At the PBE level, Hf9Mo3CrAs [P63/mmc] shows a net magnetization of 0.00 μB per atom.
At the PBE level, NiAs-type manganese monotelluride (+1.6% (0001) biaxial strain) shows a net magnetization of 0.00 μB per atom.
According to r²SCAN, orthorhombic NiPdCoMn [Pmmm, No. 47] has a net magnetization of 1.65 μB per atom.
According to PBE, InGaCuO4 [R3m] (+0.75% uniaxial strain along [11-20]) has a net magnetization of 0.14 μB per atom.